[PBEsol ΔSCF on HSE06 geometries] SiO₂/4H-SiC(11̄00) stack, Si atom (bonded to 4 C at 1.86 to 1.89 Å; 2.6 Å from the defect's centre; 4.7 Å into the 4H-SiC from the interface) at interstitial H (charge +1; 2.9 Å into the 4H-SiC from the interface) in a stack (remark: atoms' shifts narrowly missed their lab check; one small model of the interface; the frozen core made Si's shifts 12% too large in test molecules): change in the same atom's Si 2p binding energy on introducing the defect = 0.42 eV, initial-state contribution to the Si 2p core-level shift relative to the same atom without the defect = 0.40 eV, Si 2p chemical shift due to final-state effects, relative to the same atom in the defect-free system = 0.02 eV